formula & space group & case & functional & remark & result & observed \\
\hline
vacancy-compensated Er-doped Pca2₁ HfO$_{2}$, Er on 6.25% of cation sites and vacancies on 1.56% of O sites & - & zero external stress, one Hf$_{30}$Er$_{2}$O$_{63}$ SQS supercell, one domain, index 1 for the long axis and 3 for the polar axis, pointing along P relative to fluorite & HSE06 & not checked against measurements & d$_{33}$ -1.6 pm/V; d$_{31}$ -3.4 pm/V; d$_{32}$ -1.6 pm/V; d$_{15}$ -3.3 pm/V; d$_{24}$ 5.6 pm/V; thin-film piezoelectric coefficient d33,f along c, substrate-clamped -2.98 pm/V & - \\
first transition state in the aqueous cleavage of the Si-C bond of Si(OH)3-C≡CH (a cluster model of a low-k film, as made or after a plasma) by water & - & 3 further explicit waters, in pure water, associative path; at this point: Si-O forms and 2 H transfers & ωB97M-V/SMD//B3LYP-D4 & - & Wiberg bond order between the central Si and the leaving C 0.68; IAO net charge q(Si) of the central atom 1.78 e; partial charge on the leaving carbon from intrinsic atomic orbital analysis -0.46 e; Wiberg bond order (WBO) of the forming silicon–oxygen bond 0.50 & - \\
precursor complex for gas-phase conversion of MoOCl$_{4}$ and Si(CH$_{3}$)(OSiH$_{3}$)$_{3}$ into MoO(CH$_{3}$)Cl$_{3}$ and SiCl(OSiH$_{3}$)$_{3}$ & - & singlet; second reactant: a molecular model of a methyl; surface modeled: a low-k organosilicate & ωB97X-D3(BJ) & - & Si–Cl separation for the bond created by the reaction 3.38 Å; bond order (Mayer) of the Si–Cl bond formed on going from reactants to products 0.03 & - \\
O vacancy near the (0001)-oriented 4H-SiC/Al$_{2}$O$_{3}$ interface & - & 1.8 Å inside the a-Al$_{2}$O$_{3}$ layer, measured from interface 2 with the C-face (000-1) of 4H-SiC, site bonded to 3 Al atoms & HSE06 & one site in one model; the glass itself may hold the carrier; not converged with the cell's size; this method missed its lab check & E$_{t}$ − E$_{v}$ (-1/-2), 4H-SiC 2.90 eV; E$_{CBM}$ − ε(-1/-2) in 4H-SiC 0.23 eV; trap energy E$_{T}$ − E$_{V}$ for the -1/-2 transition, with respect to the a-Al$_{2}$O$_{3}$ valence band 5.18 eV; E$_{c}$ − E(-1/-2), amorphous Al$_{2}$O$_{3}$ 0.26 eV & - \\
gas-phase ion-pair formation e⁻ + ZnH(OSiMe3) → ZnH⁺ + OSiMe3⁻ + e⁻ & - & - & r2SCAN-D4//ωB97X-D3(BJ) & not checked against measurements & thermochemical threshold at 0 K 9.74 eV & - \\
V_O near the a-Al$_{2}$O$_{3}$/a-InGa$_{3}$Zn$_{2}$O$_{8}$ interface & - & z = 4.9 Å into a-InGa$_{3}$Zn$_{2}$O$_{8}$ (z = 0 at interface 1), bonding neighbors: 1 Ga, 1 In, 1 Zn & TASK & one site in one model; a lower structure may be missing; the same calculation in HSE06 missed its lab check & effective Hubbard correlation energy U of the defect at charge +1 -0.12 eV & - \\
ScAl7N8 & Cm & Zr on Sc's site, an ordered alloy & HSE06 & less sure for a partly filled d or f shell; the host's gap may be too narrow; this method missed its lab check & donor level (1+/0) above E$_{v}$ 4.80 eV; donor level (1+/0) below E$_{c}$ 0.57 eV & - \\
Mo(N(CH3)2)4 adsorbed on Mo(110) precovered with 11.4 O per nm² & - & 1.75 nm² cell & r2SCAN+rVV10//rev-vdW-DF2 & the same calculation in rev-vdW-DF2 missed its lab check on clean surfaces; includes a transfer of charge that depends on the cell, and is probably overstated; an adsorbed state may be short-lived; it may split as it lands; the layer has a lower arrangement that the search missed; it binds differently on the clean surface & adsorption energy difference from the bare surface (positive if weaker) 1.95 eV & - \\
orthorhombic Cu$_{3}$Ge & - & a < b setting & TASK & not checked against measurements & specific Sharvin conductance, (111) plane 0.798 ×10¹⁵ S/m²; ⟨G/A⟩ in the ballistic limit, averaged over all plane normals 0.791 ×10¹⁵ S/m² & - \\
V$_{2}$AlC & #194 & H bound to the Al vacancy, H coordinated by 3 V & r2SCAN & - & lowest of the three local vibrational mode energies of H (host atoms fixed) 133 meV; H vibrational energy ħω (middle of three modes, frozen host lattice) 136 meV; ħω_max of the three H modes (fixed host) 136 meV & - \\
an isolated pair of neutral P and Ir atoms & - & lowest electronic state found & scalar-relativistic r2SCAN & - & highest occupied molecular orbital energy at a separation of 1.2 Å -4.61 eV; highest occupied molecular orbital energy at a separation of 1.3 Å -5.12 eV; highest occupied molecular orbital energy at a separation of 1.4 Å -5.37 eV; highest occupied molecular orbital energy at a separation of 1.5 Å -5.48 eV; highest occupied molecular orbital energy at a separation of 1.6 Å -5.40 eV; highest occupied molecular orbital energy at a separation of 1.8 Å -5.20 eV & - \\
SiOCH, modeled as methylated amorphous SiO$_{2}$ with 2.8 Si-CH$_{3}$ and 1.4 OH per nm² & - & reaction O-H* + AsH3 → O-AsH2* + H2, 1.45 nm² supercell & ωB97M-V//r2SCAN+rVV10 & r2SCAN+rVV10 missed its lab check on barriers; one patch of a glass that a learned potential made; the slab may have a lower form & activation barrier from the adsorbed state 2.87 eV; apparent barrier (transition state vs. separated reactants) 2.48 eV & - \\
Al$_{8}$Mo$_{3}$ & #12 & - & RPBE & not checked against measurements; it has a gap in HSE06, so may be no metal & squared Drude plasma energy, xx, along a 0.212 eV²; squared Drude plasma energy, yy, along b 0.121 eV²; squared Drude plasma frequency in energy units, zz 0.196 eV² & - \\
splitting of chemisorbed SiBr$_{2}$Cl$_{2}$ into adsorbed SiBrCl$_{2}$ and a bromine adatom on Si-terminated TaSi$_{2}$(10-12) & - & - & optB88-vdW//rev-vdW-DF2 & the same calculation in rev-vdW-DF2 missed its lab check & E$_{a}$ from the adsorbed reactant 0.41 eV; transition-state energy relative to the gas-phase reactant -0.18 eV & - \\
β-Si$_{3}$N$_{4}$(0001) bearing 6.0 NH$_{2}$ groups and 6.0 NH groups per nm² & - & reaction N-H* + B2H6 → N-B2H5* + H2 (first ligand exchange), 1.50 nm² surface cell & ωB97M-V//r2SCAN+rVV10 & r2SCAN+rVV10 missed its lab check on barriers; a higher saddle may lie on the way; other bonds change too; the saddle covers only a later part of the step & activation energy from the start of the reaction path 1.76 eV; apparent activation energy (TS relative to the separated reactants) 1.01 eV; ΔE‡_rev (adsorbed products) 1.72 eV & - \\
bare Si(100) slab with p(2×2) dimer buckling & - & surface Si atom (bonded to 3 Si, and to Co of the adsorbate; 0.2 Å below the adsorbate-free surface's top heavy atom) beside intact adsorbed CoCp(CO)2, θ = 0.85 nm⁻² & HSE06 ΔSCF on r2SCAN+rVV10 geometries & its lab check passed, but had no case like this; partly dissociated, with a bond stretched by over 18% & Si 2p3/2 core-level binding energy (CLBE, from the surface's pre-adsorption vacuum level, aligned to one measured peak) 103.96 eV; ΔE$_{B}$(Si 2p3/2) relative to the substrate line -0.34 eV & - \\
reaction Al(C$_{2}$H$_{5}$)$_{3}$* + CuI* → Al(C$_{2}$H$_{5}$)$_{3}$I* + Cu* on the Al-terminated θ-CuAl$_{2}$(001) surface & - & - & harmonic transition-state theory on RPBE//rev-vdW-DF2 & the surface itself rearranges; further bonds break past the saddle & log10(k$_{f}$/s⁻¹) at 200 °C, per site at unit coverages 4.0; log10(k$_{f}$/s⁻¹) at 300 °C, per site at unit coverages 5.3; log10(k$_{f}$/s⁻¹) at 400 °C, per site at unit coverages 6.3; log10(k$_{rev}$/s⁻¹) at 300 °C, per site at unit coverages 7.8 & - \\
4H-SiC & - & Be$_{\mathrm{C}}$ center, lattice site of multiplicity 2 and Wyckoff letter a, bonded to 4 Si, bond lengths averaging 1.89 Å & HSE06 & the host's gap may be too narrow & transition level (2+/0) above E$_{v}$ 1.12 eV; transition level (2+/0) below E$_{c}$ 2.02 eV; acceptor level (0/1-) above E$_{v}$ 1.67 eV; acceptor level (0/1-) below E$_{c}$ 1.47 eV; double acceptor level (1-/2-) above E$_{v}$ 2.22 eV; double acceptor level (1-/2-) below E$_{c}$ 0.92 eV & SiC (6H, P63mc): defect level above the valence band 420 meV (for Be, 300 to 1000 K, acceptor, Hall data); SiC (phase not stated): defect level above the valence band 0.6 eV (for Be, acceptor, simplified-model analysis, Hall measurements), defect level above the valence band 0.42 eV (for Be, Hall mobility, acceptor, one of two levels of double acceptor, simplified analysis, Hall measurements), defect level above the valence band 0.6 eV (for Be, Hall mobility, acceptor, one of two levels of double acceptor, simplified analysis, Hall measurements) \\
F-terminated bixbyite In$_{2}$O$_{3}$(111) (3.4 F nm⁻²) & - & ligand transfer F* + SOCl2 → Cl* + SOFCl, which hands Cl to a top In atom (originally bonded to 3 O and 3 F), 1.78 nm² surface cell & r2SCAN+rVV10 & the product has a lower form & d(Cl–In) of the new bond in the product 2.38 Å & - \\
a-Al$_{2}$O$_{3}$ (7.2 OH/nm²) & - & reaction [C4H10O3Si]H* + MoO2Cl2 → [C4H10O3Si]MoO2Cl* + HCl at a full inhibitor layer of butyltrihydroxysilane (bound by Si(nBu)(OH)3 + OH* → SiC4H11O3* + H2O; 3.6 per nm²), less one molecule per cell,, 1.11 nm² supercell & HSE06-D3(BJ)//r2SCAN+rVV10 & not checked against measurements; one patch of a glass that a learned potential made; the reference layer relaxed to a lower form; the separated products may be too high; the slab has a lower form & reaction energy including product desorption, relative to the separated reactants -0.05 eV & - \\
initially clean anatase TiO$_{2}$(101) after adsorption of 2.6 HCl/nm² & - & 1.16 nm² surface cell & HSE06//r2SCAN+rVV10 & - & modification-induced vacuum level shift, measured against the potential deep inside the slab 0.63 eV & - \\
SiH$_{3}$SiH$_{2}$* dissociation to SiH$_{3}$* + SiH$_{2}$* on Si-terminated WSi$_{2}$(112) (tetragonal phase) & - & - & rev-vdW-DF2 & this method missed its lab check; no saddle, as the path falls straight to the products & barrier along the proposed path, relative to the adsorbed reactant 0.40 eV & - \\
gas-phase reaction MoCp(CO)2(NO) → MoCp(CO)(NO) + CO & - & - & a collision-limit estimate on ωB97M(2)//PBE0-D3(BJ) & not checked against measurements; a ground state's spin is unsure & log10 of the upper limit to the high-pressure-limit rate constant (s⁻¹) at 200 °C -5.0; log10 of the upper limit to the high-pressure-limit rate constant (s⁻¹) at 300 °C -1.0; log10 of the upper limit to the high-pressure-limit rate constant (s⁻¹) at 400 °C 1.9 & - \\
vacuum-separated ZrO$_{2}$ (010) slab containing 6 cation layers and constructed from the monoclinic structure (space group P21/c) & - & ε$_{xx}$ = ε$_{yy}$ = +1.5%, clean slab & one-shot HSE06 on r2SCAN+rVV10 orbitals and geometries & this method missed its lab check; the k-mesh can miss a band edge & average bulk-referenced IP of the two surfaces 8.77 eV & - \\